Simulation summary

With r2SCAN+rVV10, we obtain for (C2H6)(CH4)(HCl)2(PBrF2) (space group P1) a volume of 13.2 Å³ per atom.
With r2SCAN, we obtain for Sn5Cu2Pt4Hf4ScSrSb (space group P3m1) a volume of 21.9 Å³ per atom.